Relaxed structures from a DFT study of Rh on Al's site at the 1/2⟨110⟩ 60° dislocation in Al (Fm-3m)

They can include metastable forms and reference structures, such as a clean host or a free molecule. Learned potentials proposed many of the starting structures, and made any amorphous part.

The defect in the dipole's cell (Al629Rh), relaxed in PBEsol with the first 423 atoms held:
630
Lattice="43.3893 0 -0.7098 1.2841 27.7781 0.7352 0 0 8.5178" pbc="T T T"
Al 25.912 0.876 -0.267
Al 20.826 1.059 -0.305
Al 42.283 10.453 -0.291
Al 39.009 12.646 -0.262
Al 30.989 0.85 -0.162
Al 27.617 3.15 -0.191
Al 22.583 3.271 -0.233
Al 24.313 5.518 -0.17
Al 40.767 8.048 -0.192
Al 37.442 10.248 -0.186
Al 36.067 0.99 -0.058
Al 32.639 3.179 -0.118
Al 37.671 3.33 -0.068
Al 29.294 5.449 -0.14
Al 34.268 5.519 -0.109
Al 39.254 5.678 -0.104
Al 35.867 7.873 -0.133
Al 41.154 1.187 -0.003
Al 42.734 3.523 -0.03
Al 2.209 8.272 0.344
Al 3.698 10.674 0.251
Al 0.896 5.864 0.652
Al 35.736 26.431 0.666
Al 2.873 1.386 0.794
Al 4.491 3.717 0.83
Al 39.265 24.295 0.781
Al 44.328 24.488 0.819
Al 40.845 26.63 0.753
Al 41.233 19.77 0.943
Al 42.745 22.14 0.854
Al 8.019 1.49 0.991
Al 42.991 15.171 1.014
Al 39.718 17.365 1.043
Al 23.372 0.953 1.127
Al 18.273 1.177 1.109
Al 13.153 1.408 1.09
Al 9.747 3.768 1.118
Al 6.125 5.994 1.135
Al 41.42 12.756 1.096
Al 28.449 0.841 1.194
Al 25.104 3.194 1.203
Al 20.053 3.373 1.179
Al 14.944 3.61 1.175
Al 21.814 5.596 1.242
Al 43.195 8.152 1.166
Al 39.868 10.345 1.187
Al 33.527 0.907 1.316
Al 30.129 3.143 1.265
Al 35.153 3.246 1.332
Al 26.805 5.466 1.262
Al 31.78 5.468 1.298
Al 36.758 5.592 1.316
Al 16.768 5.804 1.251
Al 41.759 5.77 1.322
Al 11.492 6.012 1.274
Al 18.676 8.045 1.302
Al 38.322 7.954 1.264
Al 13.914 8.303 1.338
Al 38.609 1.086 1.392
Al 40.196 3.424 1.367
Al 9.278 8.399 1.398
Al 15.6 10.571 1.396
Al 10.841 10.766 1.463
Al 12.485 13.056 1.479
Al 14.131 15.335 1.505
Al 9.285 15.421 1.545
Al 15.8 17.611 1.541
Al 2.543 26.828 1.519
Al 4.59 8.361 1.597
Al 6.091 10.733 1.584
Al 7.673 13.087 1.55
Al 4.438 15.35 1.617
Al 1.169 17.57 1.647
Al 6.042 17.709 1.586
Al 10.927 17.733 1.557
Al 2.744 19.945 1.594
Al 12.593 20.028 1.586
Al 7.667 20.05 1.58
Al 4.342 22.299 1.57
Al 14.298 22.302 1.631
Al 9.317 22.37 1.6
Al 5.97 24.639 1.578
Al 7.621 26.969 1.622
Al 2.851 12.971 1.67
Al 16.026 24.549 1.694
Al 10.992 24.67 1.651
Al 12.698 26.944 1.728
Al 1.298 10.569 1.763
Al 17.784 26.762 1.766
Al 1.9 3.621 2.147
Al 38.295 26.529 2.14
Al 0.314 1.288 2.159
Al 3.465 5.945 2.217
Al 36.709 24.197 2.152
Al 41.802 24.394 2.223
Al 43.389 26.731 2.198
Al 5.437 1.463 2.298
Al 43.678 19.864 2.326
Al 40.24 22.048 2.268
Al 7.12 3.751 2.441
Al 43.83 12.869 2.449
Al 42.132 17.473 2.403
Al 20.826 1.059 2.534
Al 15.714 1.298 2.523
Al 10.59 1.477 2.476
Al 42.283 10.453 2.548
Al 40.58 15.061 2.495
Al 25.912 0.876 2.572
Al 27.617 3.15 2.649
Al 22.583 3.271 2.606
Al 17.508 3.488 2.596
Al 12.357 3.721 2.583
Al 40.767 8.048 2.648
Al 39.009 12.646 2.577
Al 30.989 0.85 2.677
Al 32.639 3.179 2.722
Al 29.294 5.449 2.7
Al 24.312 5.518 2.669
Al 34.268 5.519 2.73
Al 19.304 5.694 2.663
Al 39.254 5.678 2.736
Al 14.176 5.92 2.684
Al 8.78 6.023 2.666
Al 35.867 7.873 2.706
Al 16.274 8.166 2.736
Al 37.442 10.248 2.653
Al 36.067 0.99 2.781
Al 41.154 1.187 2.837
Al 37.671 3.33 2.771
Al 42.734 3.523 2.809
Al 11.592 8.408 2.785
Al 17.988 10.436 2.791
Al 13.221 10.698 2.846
Al 6.946 8.365 2.88
Al 8.466 10.761 2.934
Al 14.886 12.964 2.875
Al 10.078 13.096 2.929
Al 16.541 15.235 2.907
Al 11.711 15.399 2.942
Al 5.264 13.044 3.023
Al 6.861 15.402 2.995
Al 3.602 17.651 3.031
Al 8.484 17.739 2.988
Al 13.367 17.689 2.969
Al 5.204 20.01 3.003
Al 15.051 19.967 3.008
Al 10.131 20.057 3.002
Al 1.852 22.226 2.984
Al 6.83 22.35 3.002
Al 11.806 22.353 3.037
Al 3.457 24.572 2.968
Al 8.481 24.676 3.034
Al 5.082 26.911 2.983
Al 3.698 10.674 3.091
Al 2.017 15.271 3.087
Al 16.796 22.224 3.058
Al 18.557 24.448 3.121
Al 13.506 24.626 3.097
Al 10.161 26.978 3.105
Al 2.209 8.272 3.184
Al 20.337 26.644 3.191
Al 15.237 26.868 3.173
Al 0.896 5.864 3.491
Al 35.736 26.431 3.505
Al 2.873 1.386 3.633
Al 39.265 24.295 3.62
Al 40.845 26.63 3.592
Al 4.491 3.717 3.669
Al 42.745 22.14 3.694
Al 44.328 24.488 3.658
Al 8.019 1.49 3.83
Al 41.233 19.77 3.782
Al 18.273 1.177 3.948
Al 13.153 1.408 3.929
Al 41.42 12.756 3.935
Al 42.991 15.171 3.853
Al 39.718 17.365 3.882
Al 28.449 0.841 4.033
Al 23.372 0.953 3.966
Al 25.104 3.194 4.042
Al 20.053 3.373 4.018
Al 14.944 3.61 4.014
Al 9.747 3.768 3.958
Al 6.125 5.994 3.974
Al 43.195 8.152 4.005
Al 39.868 10.345 4.027
Al 30.129 3.143 4.105
Al 26.805 5.466 4.102
Al 31.78 5.468 4.137
Al 21.814 5.596 4.082
Al 16.768 5.804 4.09
Al 11.492 6.012 4.114
Al 18.676 8.045 4.142
Al 38.322 7.954 4.104
Al 33.527 0.907 4.155
Al 38.609 1.086 4.231
Al 35.153 3.246 4.171
Al 40.196 3.424 4.206
Al 36.758 5.592 4.155
Al 41.759 5.77 4.161
Al 13.914 8.303 4.177
Al 9.278 8.399 4.238
Al 15.6 10.571 4.235
Al 10.841 10.766 4.302
Al 12.485 13.056 4.318
Al 14.131 15.335 4.344
Al 4.59 8.361 4.436
Al 6.091 10.733 4.423
Al 7.673 13.087 4.389
Al 9.285 15.421 4.384
Al 15.8 17.611 4.38
Al 6.042 17.709 4.425
Al 10.927 17.733 4.397
Al 2.744 19.945 4.433
Al 12.593 20.028 4.425
Al 7.667 20.05 4.419
Al 4.342 22.299 4.409
Al 9.317 22.37 4.44
Al 5.97 24.639 4.417
Al 2.543 26.828 4.358
Al 2.851 12.971 4.509
Al 4.438 15.35 4.456
Al 1.169 17.57 4.487
Al 14.298 22.302 4.47
Al 16.026 24.549 4.533
Al 10.992 24.67 4.49
Al 7.621 26.969 4.461
Al 1.298 10.569 4.602
Al 17.784 26.762 4.605
Al 12.698 26.944 4.567
Al 0.314 1.288 4.998
Al 1.9 3.621 4.986
Al 36.709 24.197 4.991
Al 38.295 26.529 4.98
Al 43.389 26.731 5.037
Al 5.437 1.463 5.137
Al 3.465 5.945 5.056
Al 40.24 22.048 5.107
Al 41.802 24.394 5.062
Al 42.132 17.473 5.243
Al 43.678 19.864 5.165
Al 10.59 1.477 5.316
Al 7.12 3.751 5.281
Al 43.83 12.869 5.289
Al 40.58 15.061 5.334
Al 25.912 0.876 5.411
Al 20.826 1.059 5.374
Al 15.714 1.298 5.362
Al 22.583 3.271 5.445
Al 17.508 3.488 5.436
Al 12.357 3.721 5.422
Al 42.283 10.453 5.387
Al 39.009 12.646 5.417
Al 30.989 0.85 5.516
Al 27.617 3.15 5.488
Al 29.294 5.449 5.539
Al 24.312 5.518 5.508
Al 19.304 5.694 5.502
Al 14.176 5.92 5.523
Al 8.78 6.023 5.506
Al 35.867 7.873 5.545
Al 40.767 8.048 5.487
Al 37.442 10.248 5.493
Al 36.067 0.99 5.62
Al 32.639 3.179 5.561
Al 37.671 3.33 5.61
Al 42.734 3.523 5.648
Al 34.268 5.519 5.57
Al 39.254 5.678 5.575
Al 16.274 8.166 5.576
Al 11.592 8.408 5.624
Al 17.988 10.436 5.63
Al 41.154 1.187 5.676
Al 6.946 8.365 5.72
Al 13.221 10.698 5.685
Al 14.886 12.964 5.714
Al 16.541 15.235 5.746
Al 8.466 10.761 5.773
Al 10.078 13.096 5.768
Al 6.861 15.402 5.835
Al 11.711 15.399 5.781
Al 8.484 17.739 5.827
Al 13.367 17.689 5.809
Al 5.204 20.01 5.842
Al 15.051 19.967 5.847
Al 10.131 20.057 5.841
Al 1.852 22.226 5.823
Al 6.83 22.35 5.841
Al 3.457 24.572 5.807
Al 5.082 26.911 5.823
Al 3.698 10.674 5.93
Al 5.264 13.044 5.863
Al 2.017 15.271 5.926
Al 3.602 17.651 5.871
Al 16.796 22.224 5.897
Al 11.806 22.353 5.877
Al 13.506 24.626 5.936
Al 8.481 24.676 5.873
Al 10.161 26.978 5.945
Al 2.209 8.272 6.023
Al 18.557 24.448 5.96
Al 20.337 26.644 6.031
Al 15.237 26.868 6.012
Al 0.896 5.864 6.33
Al 35.736 26.431 6.344
Al 40.845 26.63 6.432
Al 2.873 1.386 6.472
Al 4.491 3.717 6.508
Al 42.745 22.14 6.533
Al 39.265 24.295 6.459
Al 44.328 24.488 6.497
Al 41.233 19.77 6.622
Al 8.019 1.49 6.669
Al 42.991 15.171 6.692
Al 39.718 17.365 6.722
Al 23.372 0.953 6.806
Al 18.273 1.177 6.787
Al 13.153 1.408 6.769
Al 9.747 3.768 6.797
Al 6.125 5.994 6.814
Al 43.195 8.152 6.845
Al 41.42 12.756 6.775
Al 28.449 0.841 6.873
Al 30.129 3.143 6.944
Al 25.104 3.194 6.882
Al 20.053 3.373 6.858
Al 14.944 3.61 6.853
Al 26.805 5.466 6.941
Al 21.814 5.596 6.921
Al 16.768 5.804 6.929
Al 38.322 7.954 6.943
Al 39.868 10.345 6.866
Al 33.527 0.907 6.995
Al 35.153 3.246 7.01
Al 40.196 3.424 7.046
Al 31.78 5.468 6.976
Al 36.758 5.592 6.995
Al 41.759 5.77 7
Al 11.493 6.012 6.953
Al 18.676 8.045 6.981
Al 13.914 8.303 7.016
Al 38.609 1.086 7.071
Al 9.278 8.399 7.077
Al 15.6 10.571 7.074
Al 10.841 10.766 7.142
Al 7.673 13.087 7.228
Al 12.485 13.056 7.157
Al 14.131 15.335 7.183
Al 9.285 15.421 7.223
Al 15.8 17.611 7.219
Al 10.927 17.733 7.236
Al 4.342 22.299 7.248
Al 2.543 26.828 7.197
Al 4.59 8.361 7.275
Al 6.091 10.733 7.262
Al 2.851 12.971 7.348
Al 4.438 15.35 7.295
Al 1.169 17.57 7.326
Al 6.042 17.709 7.265
Al 2.744 19.945 7.273
Al 12.593 20.028 7.264
Al 7.667 20.05 7.258
Al 14.298 22.302 7.31
Al 9.317 22.37 7.279
Al 5.97 24.639 7.256
Al 10.992 24.67 7.33
Al 7.621 26.969 7.301
Al 1.298 10.569 7.442
Al 16.026 24.549 7.372
Al 17.784 26.762 7.445
Al 12.698 26.944 7.406
Al 0.314 1.288 7.838
Al 1.9 3.621 7.826
Al 36.709 24.197 7.831
Al 38.295 26.529 7.819
Al 3.465 5.945 7.895
Al 40.24 22.048 7.947
Al 41.802 24.394 7.901
Al 43.389 26.731 7.876
Al 5.437 1.463 7.977
Al 43.678 19.864 8.005
Al 7.12 3.751 8.12
Al 43.83 12.869 8.128
Al 42.132 17.473 8.082
Al 15.714 1.298 8.202
Al 10.59 1.477 8.155
Al 40.58 15.061 8.174
Al 17.508 3.488 8.275
Al 12.357 3.721 8.262
Al 19.304 5.694 8.341
Al 8.78 6.023 8.345
Al 14.176 5.92 8.362
Al 16.274 8.166 8.415
Al 11.592 8.408 8.464
Al 17.988 10.436 8.47
Al 13.221 10.698 8.524
Al 6.946 8.365 8.559
Al 8.466 10.761 8.613
Al 14.886 12.964 8.553
Al 10.078 13.096 8.607
Al 16.541 15.235 8.586
Al 11.711 15.399 8.621
Al 13.367 17.689 8.648
Al 3.457 24.572 8.647
Al 5.264 13.044 8.702
Al 6.861 15.402 8.674
Al 3.602 17.651 8.71
Al 8.484 17.739 8.667
Al 5.204 20.01 8.681
Al 15.051 19.967 8.687
Al 10.131 20.057 8.68
Al 1.852 22.226 8.663
Al 16.796 22.224 8.737
Al 6.83 22.35 8.681
Al 11.806 22.353 8.716
Al 8.481 24.676 8.713
Al 5.082 26.911 8.662
Al 2.017 15.271 8.766
Al 18.557 24.448 8.8
Al 13.506 24.626 8.776
Al 10.161 26.978 8.784
Al 20.337 26.644 8.87
Al 15.237 26.868 8.852
Al 34.18 12.464 -0.157
Al 26.02 7.793 -0.127
Al 30.944 7.767 -0.12
Al 21.111 7.944 -0.125
Al 27.686 10.102 -0.099
Al 32.567 10.11 -0.126
Al 22.818 10.22 -0.08
Al 29.325 12.422 -0.085
Al 30.973 14.7 -0.095
Al 24.49 12.496 -0.045
Al 26.163 14.814 -0.024
Al 29.311 19.352 0.057
Al 27.112 21.756 0.186
Al 28.85 24.04 0.348
Al 23.667 24.214 0.285
Al 32.47 21.811 0.359
Al 25.46 26.411 0.375
Al 30.586 26.322 0.479
Al 34.116 24.096 0.64
Al 37.714 21.954 0.811
Al 38.17 14.951 1.141
Al 36.391 19.551 1.109
Al 36.596 12.549 1.212
Al 34.902 17.147 1.207
Al 28.479 7.762 1.296
Al 33.406 7.808 1.297
Al 23.562 7.859 1.291
Al 25.252 10.137 1.329
Al 30.125 10.082 1.308
Al 35.008 10.166 1.269
Al 31.758 12.41 1.304
Al 28.528 14.765 1.337
Al 33.358 14.766 1.277
Al 30.097 17.037 1.326
Al 20.395 10.32 1.352
Al 26.908 12.453 1.352
Al 22.074 12.597 1.391
Al 17.28 12.839 1.433
Al 23.754 14.873 1.418
Al 25.449 17.122 1.401
Al 31.631 19.426 1.414
Al 18.942 15.114 1.465
Al 20.636 17.387 1.506
Al 27.036 19.35 1.478
Al 22.346 19.663 1.565
Al 17.505 19.88 1.587
Al 29.817 21.79 1.639
Al 24.418 21.909 1.623
Al 19.305 22.125 1.639
Al 26.259 24.09 1.718
Al 21.102 24.335 1.705
Al 28.02 26.343 1.827
Al 22.897 26.524 1.778
Al 31.484 24.059 1.88
Al 33.169 26.354 2.006
Al 35.146 21.871 2.096
Al 38.801 19.665 2.421
Al 37.308 17.251 2.535
Al 35.758 14.851 2.632
Al 26.018 7.792 2.715
Al 30.942 7.772 2.72
Al 21.11 7.942 2.713
Al 27.685 10.088 2.737
Al 32.566 10.109 2.715
Al 29.327 12.404 2.749
Al 34.175 12.467 2.681
Al 30.92 14.741 2.736
Al 32.499 17.077 2.709
Al 34.005 19.452 2.692
Al 22.814 10.213 2.758
Al 24.482 12.486 2.792
Al 19.673 12.711 2.832
Al 26.124 14.753 2.829
Al 27.776 17.04 2.765
Al 21.338 14.987 2.862
Al 23.033 17.259 2.896
Al 18.227 17.507 2.946
Al 29.323 19.43 2.906
Al 24.728 19.507 2.953
Al 19.944 19.774 3.001
Al 27.089 21.779 3.03
Al 21.839 22.019 3.049
Al 23.669 24.21 3.129
Al 32.493 21.823 3.199
Al 28.85 24.045 3.187
Al 25.462 26.407 3.213
Al 30.588 26.323 3.316
Al 34.12 24.102 3.479
Al 37.711 21.953 3.651
Al 36.391 19.547 3.95
Al 38.17 14.951 3.981
Al 34.9 17.144 4.046
Al 28.48 7.767 4.137
Al 33.407 7.809 4.136
Al 23.56 7.854 4.131
Al 30.125 10.087 4.149
Al 35.009 10.167 4.107
Al 31.75 12.424 4.142
Al 36.594 12.548 4.051
Al 33.338 14.771 4.113
Al 25.248 10.134 4.169
Al 20.393 10.316 4.192
Al 26.907 12.416 4.195
Al 22.073 12.591 4.233
Al 28.523 14.743 4.209
Al 30.106 17.067 4.206
Al 31.66 19.442 4.249
Al 17.282 12.841 4.272
Al 23.723 14.86 4.26
Al 18.947 15.117 4.307
Al 25.422 17.109 4.282
Al 20.64 17.388 4.346
Al 27.031 19.364 4.354
Al 22.359 19.663 4.406
Al 17.506 19.88 4.426
Al 29.825 21.801 4.48
Al 24.422 21.89 4.462
Al 19.305 22.126 4.479
Al 21.102 24.334 4.544
Al 26.256 24.081 4.563
Al 22.896 26.524 4.617
Al 31.494 24.062 4.72
Al 28.018 26.335 4.666
Al 33.171 26.356 4.845
Al 35.144 21.873 4.936
Al 38.801 19.665 5.261
Al 37.307 17.251 5.375
Al 34.174 12.468 5.521
Al 35.758 14.851 5.466
Al 34.012 19.455 5.536
Al 26.018 7.791 5.553
Al 30.941 7.771 5.558
Al 21.11 7.942 5.553
Al 27.685 10.086 5.583
Al 32.567 10.109 5.55
Al 22.814 10.213 5.6
Al 29.328 12.401 5.594
Al 24.481 12.484 5.634
Al 26.122 14.746 5.638
Al 30.917 14.747 5.6
Al 32.504 17.077 5.553
Al 19.674 12.711 5.671
Al 21.339 14.988 5.709
Al 27.764 17.043 5.724
Al 23.031 17.259 5.744
Al 29.329 19.432 5.719
Al 18.226 17.507 5.786
Al 24.727 19.512 5.825
Al 19.943 19.773 5.836
Al 27.098 21.771 5.883
Al 21.836 22.021 5.891
Al 32.486 21.813 6.042
Al 28.858 24.041 6.029
Al 23.669 24.213 5.962
Al 25.461 26.407 6.053
Al 30.589 26.322 6.157
Al 34.117 24.1 6.319
Al 37.713 21.955 6.491
Al 38.17 14.952 6.819
Al 36.397 19.549 6.792
Al 35.008 10.167 6.946
Al 36.595 12.549 6.89
Al 34.905 17.147 6.887
Al 28.478 7.762 6.977
Al 33.407 7.809 6.975
Al 23.564 7.858 6.971
Al 25.253 10.136 7.01
Al 30.123 10.08 6.991
Al 20.395 10.32 7.032
Al 26.909 12.449 7.039
Al 31.757 12.411 6.98
Al 33.355 14.768 6.951
Al 22.076 12.597 7.073
Al 17.28 12.839 7.111
Al 28.528 14.762 7.078
Al 23.754 14.87 7.104
Al 18.943 15.114 7.148
Al 30.095 17.049 7.079
Al 31.638 19.426 7.091
Al 25.436 17.116 7.155
Al 20.636 17.386 7.188
Al 27.038 19.324 7.228
Al 22.344 19.664 7.243
Al 17.504 19.88 7.265
Al 29.808 21.775 7.332
Al 24.413 21.917 7.297
Al 19.304 22.125 7.317
Al 26.263 24.086 7.403
Al 21.101 24.337 7.384
Al 28.021 26.342 7.506
Al 22.897 26.524 7.457
Al 31.48 24.055 7.556
Al 33.166 26.351 7.685
Al 35.135 21.866 7.776
Al 38.804 19.666 8.101
Al 37.311 17.251 8.214
Al 35.76 14.851 8.308
Al 32.495 17.066 8.391
Al 33.994 19.446 8.374
Al 19.674 12.714 8.51
Al 21.353 14.992 8.545
Rh 27.778 16.981 8.478
Al 23.045 17.267 8.58
Al 18.223 17.508 8.626
Al 24.695 19.559 8.645
Al 19.942 19.774 8.677
Al 21.833 22.023 8.728
